aqueous conversion of [V(C6H4O2)(H2O)4]⁺ (octahedral, triplet, ligand bound by 2 phenolic O) to [V(C6H5O2)(OH)(H2O)3]⁺ (octahedral, triplet, ligand bound by 1 phenolic O and 1 phenolic OH, protonated at coordinated phenolic O), balanced by liquid water; ligand, in any protonation state: catecholate / PBE0-D3(BJ)/SMD//B3LYP-D4 with no outer waters (remark: not checked against measurements) / ΔG° at 25 °C 16.0 kJ mol⁻¹
dissociation of TiF4* into TiF3* and F* on the Si-terminated C54 TiSi2(111) surface precovered with 17.6 H atoms/nm², in-plane cell area 1.36 nm² / harmonic transition-state theory on optB88-vdW//rev-vdW-DF2 (remark: the same calculation in rev-vdW-DF2 missed its lab check on clean surfaces' barriers; the surface itself rearranges; the layer has a lower arrangement that the search missed; the layer rearranges into a higher form than its reference, and a lower one may exist; the search may have missed a lower arrangement of the layer; may include a further rebuilding of the surface; may be too fast, as any rise to the separated fragments isn't counted) / decadic logarithm of the forward rate coefficient in s⁻¹ at 200 °C 1.4 / decadic logarithm of the forward rate coefficient in s⁻¹ at 300 °C 3.1 / decadic logarithm of the forward rate coefficient in s⁻¹ at 400 °C 4.3
beta-Si3N4, rhodium at the silicon position, charge -2, spin 3/2, about Cs symmetry, nucleus: N with 2 Si at 1.65 Å and 1 Rh at 2.07 Å, 2.07 Å from the atom with the most spin / hybrid DFT (HSE06) / ¹⁴N HFC principal value A_ii (lowest in magnitude) 10.3 MHz / principal component of A(¹⁴N) with the second-largest magnitude 11.9 MHz / A(¹⁴N) principal value (largest in magnitude) 14.5 MHz / core-polarization contribution to the ¹⁴N isotropic hyperfine coupling constant -1.60 MHz
clean Al(111), ordered monolayer of the thiol C11H22S (R-SH → RS* + ½ H2, R = undec-10-enyl), 4.15 molecules/nm², 2 per cell / r2SCAN+rVV10 on rev-vdW-DF2 geometries (remark: not checked against measurements; a thicker slab binds a little more weakly) / grafting energy per molecule from the vapour onto the ungrafted surface (favourable when negative) -1.98 eV
polar Pca2₁ Hf0.25Zr0.75O2 containing Sr on 3.12% of cation sites together with compensating O-site vacancies on 1.56% of O sites, zero external stress, single Zr24Hf7SrO63 SQS cell, concerted ferroelectric switching by O migration across the cation layers via Pbcm / r2SCAN+rVV10 / average displacement of the anions with respect to the cations 0.690 Å / path-averaged effective charge of an anion -2.02 e
the reaction Al(CH3)2* + NiCl2* → Al(CH3)2Cl* + NiCl* on Ni(111) / optB88-vdW//rev-vdW-DF2 (remark: the same calculation in rev-vdW-DF2 missed its lab check; only an estimate, as no saddle converged) / activation energy E_a (reference: reactants adsorbed separately) 0.34 eV
non-crystalline In–Ga–Zn oxide with [In]:[Ga]:[Zn] = 2:1:3, O atom (bonded to 3 In and 1 Zn; to 3 In and 2 Zn without the defect; 2.33 Å from the defect) at an O vacancy (charge +2; the missing O was bonded to 3 In and 1 Ga; nearest metals In at 2.2 Å, In at 2.3 Å, In at 2.5 Å, Ga at 2.6 Å and Ga at 3.1 Å) / HSE06 on r2SCAN geometries (remark: such values missed their lab check; a learned potential made the glass; the sign means little, as η is near 1) / ¹⁷O quadrupolar coupling constant C_Q -2.44 MHz
clean Ru(0001), band of the antisymmetric C-H stretch of CH3 bonded to Si (3 modes per cell) at the reacting site after the step SiMe3* → SiMe2* + Me* (earlier: SiMe3(NMe2) dissociates at its bond to NMe2), in-plane cell area of 1.0 nm² / r2SCAN+rVV10 (remark: such values missed their lab check in r2SCAN+rVV10; the product may have lower forms) / intensity-weighted band centre (harmonic) 3092 cm^-1 / Morse-corrected vibrational frequency 2963 cm^-1 / harmonic wavenumber after deuteration (H → D) 2288 cm^-1
bilayer of GaSe-type In2SeTe (Se-In-In-Te from the bottom) on GaSe-type In2SeTe (Te-In-In-Se from the bottom) with its upper layer shifted 1/6 of the cell's long diagonal from AbbA AccA stacking, sites lettered from the bottom, anions in capitals, AbbA BaaB is at 1/3 / r2SCAN+rVV10 (remark: not checked against measurements) / relative energy with respect to AbbA BaaB stacking 66.54 meV per unit cell / interlayer gap Δz between the interfacial atomic planes 3.555 Å
interstitial O near the interface of amorphous ZrO2 on amorphous Al2O3, 5.3 Å into the amorphous ZrO2 from interface 1, bonded to 3 Zr at charge +2, bonded to 3 Zr at charge -2 / TASK (remark: one site in one model; not converged with the cell's size; its depth differs with its charge; the same calculation in HSE06 missed its lab check) / (0/-2) charge transition level above the VBM of amorphous ZrO2 1.17 eV
O vacancy near the interface of amorphous Al2O3 on bixbyite In2O3(001), in the amorphous Al2O3, 0.0 Å away from interface 2 / TASK (remark: one site in one model; a metastable level in HSE06; a nearby site is lower; a lower state of another sort isn't counted; includes a wider rearrangement of the stack; a lower structure may be missing; the same calculation in HSE06 missed its lab check) / +2/+1 transition level above the VBM of bixbyite In2O3 2.35 eV
CH3OH* + Cl* → CH3O* + HCl* on Mo(110) (8.9 Cl/nm² precoverage), in-plane cell area 1.12 nm² / harmonic transition-state theory on r2SCAN+rVV10//rev-vdW-DF2 (remark: the same calculation in rev-vdW-DF2 missed its lab check on clean surfaces' barriers; the layer rearranges into a higher form than its reference, and a lower one may exist; the saddle has no imaginary mode on a rigid slab) / log₁₀(k_−1/s⁻¹), reverse step, per site with θ = 1 for each reacting adsorbate, T = 300 °C 3.5
surface step TaI5* + H* → TaI4* + HI* on the Si-terminated TaSi2(10-12) surface carrying 13.8 preadsorbed H per nm², in-plane cell area 1.53 nm² / r2SCAN+rVV10//rev-vdW-DF2 (remark: the same calculation in rev-vdW-DF2 missed its lab check on clean surfaces' barriers; the surface itself rearranges; the layer rearranges into a higher form than its reference, and a lower one may exist; only an estimate, as no saddle converged) / activation energy E_a (reference: reactants adsorbed separately) 1.95 eV
Al2O3/4H-SiC(0001), Al atom (bonded to 2 O at 1.77 to 1.94 Å, 1 C at 1.98 Å and 1 Al at 2.62 Å; 1.5 Å from the defect's centre; 1.2 Å into the amorphous Al2O3 from the interface at the C face (000-1) of 4H-SiC) at an O vacancy (charge 0; 1.8 Å into the amorphous Al2O3 from the interface at the C face (000-1) of 4H-SiC) in a stack / hybrid DFT (HSE06) (remark: one small model of the interface) / q_Al (IAO, ground state) 0.74 e
non-crystalline Si2N2O with 1.7 NH2, 3.4 OH and 3.4 NH terminations per nm², F atom (in CF2; bonded to C; one of 2 alike) of reacted CF2 (inserted into a surface Si-N bond), adsorbed at a surface density of 0.85 × 10¹⁴ per cm² / r2SCAN+rVV10 (remark: one small patch, and a learned potential made the glass; the surface is metastable, as it has a lower form; other products may be lower) / length of the F–C bond 1.40 Å / perpendicular height above the outermost heavy atom of the adsorbate-free substrate -1.2 Å
non-crystalline In–Ga–Zn oxide with [In]:[Ga]:[Zn] = 10:1:1, O atom (bonded to 3 In and 1 Zn; 3.52 Å from the defect) at interstitial H (charge +1; as a hydroxyl; nearest metals Ga at 2.4 Å, In at 2.6 Å, In at 2.8 Å, In at 2.9 Å and Zn at 3.2 Å) / DFT (r2SCAN) (remark: not checked against measurements; a learned potential made the glass; includes a lasting rearrangement of the glass; without the cell's charged background, about 0.2 eV higher per unit of positive charge; with the core hole its sign may differ) / O 1s XPS binding energy shift (initial-state approximation) referenced to the mean of all O sites in the defect-free film -0.37 eV / O 1s BE shift (initial state only, same atom, defective minus pristine) -0.09 eV
(111)-oriented copper with 27.3 × 10¹⁴ hydrogen atoms/cm² added to its bare surface, recoil ejection of Cu from the surface, kick along the outward normal to Cu, 9 Cu-Cu and 4 Cu-H bonds to the surface, 0.98 Å below the highest atom, 0.66 nm² cell at 0 K, one trajectory at 6.027 eV recoil / r2SCAN molecular dynamics (remark: may be off, as the trajectory didn't conserve energy well) / increase in potential energy at t = 104.25 fs 4.18 eV / increase in potential energy at t = 129.84 fs 4.36 eV / increase in potential energy at t = 161.63 fs 4.79 eV / increase in potential energy at t = 194.51 fs 5.08 eV / increase in potential energy at t = 229.21 fs 5.13 eV
amorphous Al2O3 on amorphous InGaZn4O7, O atom (bonded to 3 Zn at 2.00 to 2.07 Å and 1 In at 2.17 Å; 6.0 Å from the defect's centre; 6.9 Å into the amorphous InGaZn4O7 from the interface) at N on O's site with added H (charge +3; spin moment 1 μB; 5.8 Å into the amorphous InGaZn4O7 from the interface) in a stack / PBEsol ΔSCF on HSE06 geometries (remark: atoms' shifts narrowly missed their lab check; one small model of the interface; the mean of any spin-split line; includes a wider rearrangement of the stack; atoms move off their sites) / O 1s core-level shift with respect to the mean binding energy in the interior of a-InGaZn4O7 without the defect -0.01 eV
α-quartz SiO2 [P3_221], pair made of interstitial sodium and aluminum at the silicon position, charge +1, spin 1/2, about C1 symmetry, nucleus: Al with 4 O at 1.68 to 1.81 Å, part of the defect, 1.81 Å from the atom with the most spin / PBEsol on HSE06 geometries (remark: HSE06, which gave the structure, may spread the hole too far) / ²⁷Al C_Q 11.6 MHz / spin-up minus spin-down electron count in the atom's Voronoi cell -0.008 electrons
cubic diamond (C), pair made of substitutional sulfur and substitutional boron, charge state -1 / DFT (r2SCAN) (remark: such values missed their lab check; one k-point can split like atoms by about 0.3 eV) / C 1s XPS binding energy shift from the pristine host (initial-state approximation, one atom 2.7 Å away from the defect center) -0.87 eV / mean initial-state C 1s binding energy shift of 2 atoms at 2.8 Å from the defect centre, relative to the pristine crystal -1.01 eV / C 1s XPS binding energy shift from the pristine host (initial-state approximation, one atom 3.1 Å away from the defect center) -0.87 eV / mean C 1s BE shift vs. defect-free bulk in the initial-state approximation (2 atoms 3.2 Å from the defect centre, lower-valued of 2 groups at this distance) -0.74 eV / mean C 1s BE shift vs. defect-free bulk in the initial-state approximation (2 atoms 3.2 Å from the defect centre, higher-valued of 2 groups at this distance) -0.67 eV
hexagonal TaN [P-62m], manganese diffusing interstitially / optB86b-vdW on r2SCAN geometries (remark: not checked against measurements; a lower path may be missing) / E_m along [001] 1.21 eV / upper limit on the migration energy for diffusion in all three dimensions 1.66 eV
Ga-site-doped GaP (F-43m) with 7.7×10²⁰ Cd atoms per cm³ (3.12% of that sublattice), neutral dopants arranged periodically, fixed undoped r2SCAN cell, without spin-orbit interaction / HSE06 on r2SCAN geometries (remark: not checked against measurements) / Fermi velocity relative to that of the undoped band, corrected for supercell zone folding 0.97 / spectral weight of the unfolded band at the Fermi surface 84 % / relative Cd weight in the band's Fermi-surface states 4.2 % / replaced-atom character of the undoped band at the Fermi surface 0.8 %
WS2, recoiling S atom, 2H polytype, bonded to 3 W, 150-atom cell at 0 K, at r2SCAN+rVV10's lattice, kicked along [-0.11 -0.89 1 -0.55], 104° from pointing at a bonded neighbour, on a line that passes 1.1 Å from the S atom 4.7 Å ahead, one trajectory after a recoil of 15.7 eV / RPBE on r2SCAN geometries (remark: not checked against measurements) / stored energy E_stored of the displacement damage after structural relaxation 6.94 eV
reaction NiCp2* → Ni(Cp)* + (Cp)* on Ni/Si-terminated NiSi(111) precovered with 3.9 I per nm², in-plane cell area 1.54 nm² / harmonic transition-state theory on r2SCAN+rVV10//rev-vdW-DF2 (remark: the same calculation in rev-vdW-DF2 missed its lab check on clean surfaces' barriers; the layer rearranges into a higher form than its reference, and a lower one may exist; DFT didn't follow the whole path; may be too fast, as any rise to the separated fragments isn't counted) / decadic logarithm of the forward rate coefficient in s⁻¹ at 200 °C -0.5 / decadic logarithm of the forward rate coefficient in s⁻¹ at 300 °C 1.9 / decadic logarithm of the forward rate coefficient in s⁻¹ at 400 °C 3.5
alpha-Al2O3 [R-3c], pair made of lanthanum at the aluminum position and fluorine at the oxygen position, charge 0, spin 1/2, about C1 symmetry, nucleus: O with 4 Al at 1.86 to 2.07 Å, 2.03 Å from the atom with the most spin / r2SCAN on HSE06 geometries (remark: this charge is never the stable one) / nuclear quadrupole coupling constant of ¹⁷O 2.62 MHz / spin-up minus spin-down electron count in the atom's Voronoi cell 0.073 electrons
polar Pca2₁ ZrO2 containing Nd on 6.25% of cation sites together with compensating O-site vacancies on 1.56% of O sites, Zr30Nd2O63 SQS (one configuration), (111) film, in-plane strain +2% biaxial, single domain, long axis labelled 1, polarization axis labelled 3 with its sense taken from the fluorite parent / DFT (r2SCAN) (remark: not checked against measurements) / elastic tensor component C44 71 GPa / elastic tensor component C55 43 GPa / elastic tensor component C66 78 GPa
gas-phase dissociation Nb(NtBu)F → Nb(NtBu) + F / CCSD(T)//ωB97X-D3(BJ) (remark: not checked against measurements; some of this molecule's thresholds have a large triples correction) / bond cleavage energy at 0 K 6.02 eV
aqueous conversion of [In(C3H4N2)3(H2O)3]³⁺ (octahedral, singlet, ligand bound by 3 ring N, protonated at ring N ×3) to [In(C3H4N2)3(H2O)2]³⁺ (trigonal bipyramidal, singlet, ligand bound by 3 ring N, protonated at ring N ×3), balanced by liquid water; ligand, in any protonation state: imidazole / ωB97M-V/SMD//B3LYP-D4 with no outer waters (remark: not checked against measurements) / ΔG° at 25 °C 19.4 kJ mol⁻¹
hydroxylated monoclinic ZrO2(-111), with 4.5 bridging OH per nm², reaction O-H* + Ta(NMe2)5 → O-Ta(NMe2)4* + HNMe2 (first ligand exchange), 1.33 nm² cell / r2SCAN+rVV10 / final-state Ta–O bond length (new bond) 1.88 Å
Ir(CH2CHCH2)(CO)3* → Ir(CH2CHCH)(CO)3* + H* on Ir(211) already carrying 7.7 × 10¹⁴ O adatoms/cm², in-plane cell area 1.82 nm² / harmonic transition-state theory on RPBE//rev-vdW-DF2 (remark: an adsorbed state may be short-lived; it may split as it lands; a lower path, on which other bonds change too, may exist; the path may rise further; only an estimate, as no saddle converged; may be too fast, as any rise to the separated fragments isn't counted; the reactant is unbound in this method, so this means little) / decadic logarithm of the forward rate coefficient in s⁻¹ at 200 °C 1.9 / decadic logarithm of the forward rate coefficient in s⁻¹ at 300 °C 3.8 / decadic logarithm of the forward rate coefficient in s⁻¹ at 400 °C 5.1
a-Ga-Zn-O (cation ratio Ga:Zn = 2:1), Zn atom (bonded to 4 O at 1.91 to 2.12 Å), quenched, defect-free, sample ID 5 / HSE06 on r2SCAN geometries (remark: such values missed their lab check; a learned potential made the glass; the sign means little, as η is near 1) / electric quadrupole interaction constant C_Q(⁶⁷Zn) -16.1 MHz
N on Si's site near the interface of SiO2 on Si(001), 2.9 Å into the Si from interface 2, at a site bonded to 4 Si / DFT (r2SCAN) (remark: one site in one model; shallow levels aren't counted) / most stable defect charge state with the Fermi energy at the top of the silicon valence band 0.00 e / defect charge state with the Fermi level at the Si conduction band edge -1 e